DFT results

We ran PBE0-D3(BJ)//ωB97X-D3(BJ) on the gas-phase reaction GaF3 + CH3CH2OH → Ga(CH3CH2O)F2 + HF and found that its molar reaction enthalpy ΔrH at T = 298 K is 13.9 kJ/mol. We ran HSE06 on r2SCAN+rVV10 geometries on Ba/Mo-codoped ZrO2 in the antipolar Pbca phase, 6.25 cation% Ba and 6.25 cation% Mo (fully relaxed Zr28Ba2Mo2O64 supercell, one special quasi-random structure) (remark: not checked against measurements) and found that its calculated E_gap (counting any defect levels) is 2.76 eV. When the reaction Ir(C2H4)2(acac)* → Ir(CH3C(O)CC(CH3)O)(C2H4)2* + H* on Ir(111) precovered with 5.6 NH per nm² (1.61 nm² cell, acac: acetylacetonate) is calculated with harmonic transition-state theory on r2SCAN+rVV10//rev-vdW-DF2 (remark: the same calculation in rev-vdW-DF2 missed its lab check on clean surfaces' barriers; the layer has a lower arrangement that the search missed; the layer rearranges into a higher form than its reference, and a lower one may exist; the search may have missed a lower arrangement of the layer; may be too fast, as any rise to the separated fragments isn't counted), the log10(kf/s⁻¹) at 200 °C is 2.4, the log10(kf/s⁻¹) at 300 °C is 4.5, the log10(kf/s⁻¹) at 400 °C is 5.9 and the log10 γ (reaction probability per gas-phase collision with the surface, no blocking by the layer, 300 °C) is 0.0. We ran PBEsol ΔSCF on r2SCAN+rVV10 geometries on a C atom (bonded to 3 H and In; one of 3 alike) of intact adsorbed InMe3 on OH- and NH-covered beta-phase Si3N4(0001) (6.0 and 6.0 per nm², respectively) (at a coverage of 0.67/nm²) (remark: its lab check passed, but had no case like this; the surface is metastable, as it has a lower form) and found that its C 1s BE (vs. E_vac of the adsorbate-free surface, one-point calibration to experiment) is 288.84 eV.